K3WF8 in Cmc21 by r2SCAN+U => formation energy from the elements -3.0 eV atom⁻¹
C2H6OS in P21/c by HSE06 => calculated bandgap energy 5.7 eV
intermetallic HfZrZn in Fmmm by r²SCAN => bandwidth of hyperbolic dispersion 0.00 eV, absorptive part ε_2 of the interband dielectric function averaged from 800 to 2500 nm 52
cobaltomenite (CoSeO3·2H2O) by r2SCAN+U => volume per atom 10 Å3/atom
NiPtC6N6 in Fm-3m by r²SCAN => magnetization M 0.0 μB per atom
rubidium lithium protactinium telluride Rb3LiPa2Te6 in C2/m by HSE06 => calculated bandgap energy 2.5 eV
barium zinc uranium selenide Ba2ZnUSe5 in Cmc21 by r2SCAN+rVV10 => shortest Zn–Se distance 2.37 angstrom, shortest U–Se distance 2.76 angstrom, shortest Ba–Se distance 3.18 angstrom
intermetallic Th2Zn in I4/mcm by r²SCAN => bulk modulus B_0 70 GPa
intermetallic Ca4Bi3 in I-43d by r2SCAN+rVV10 => calculated energy gap including spin-orbit interaction 0.00 eV
intermetallic SrFe2Ga9 in P6/mmm by r²SCAN => absorptive part ε_2 of the interband dielectric function averaged from 800 to 2500 nm 28
Y4NiAl in F-43m by r²SCAN => shear modulus G 27.0 GPa, Young's modulus E 70.7 GPa, Poisson's ratio ν 0.31, density ρ 4.84 g/cm^3, B 61.1 GPa, universal anisotropy index A^U 0.02
rubidium manganese plutonium bromide RbMn2PuBr8 in P-3 by r2SCAN+U+rVV10 => E_hull 97 meV/atom, density ρ 4.45 g/cm^3, E_form (SOC) -1.517 eV atom⁻¹